Computed values

We ran diffusion Monte Carlo on cohesion (with LDA's fixed nodes, against r2SCAN+rVV10) on metaarsenic acid in P-1, #2 and found that its correction by diffusion Monte Carlo to the cohesive energy is -0.05 eV per atom.

We ran DFT-r2SCAN on Co2Sn3S3 in R-3, #148 and found that its volume is 18.8 Å³ per atom.

We ran DFT-r2SCAN on Tl2HgSnS4 in I-42m, #121 and found that its bulk modulus is 28 GPa.

We ran DFT-r2SCAN on MgZnTi2O6 in R3 and found that its shear modulus is 81 GPa and its Young's modulus is 211 GPa.

We ran DFT-r2SCAN on Ta2Be in I4/mcm, #140 and found that its net moment is 0.00 μB per atom.

We ran DFT-r2SCAN on CrTi2O5 in C2/c and found that its energy of formation is -3.01 eV per atom.

We ran DFT-r2SCAN on lithium aluminate in I-42d, #122 and found that its net moment is 0.00 μB per atom.

When a (1 1 0)-oriented surface of B27 titanium monosilicide is calculated with DFT-r2SCAN, the surface energy is 1.91 J/m².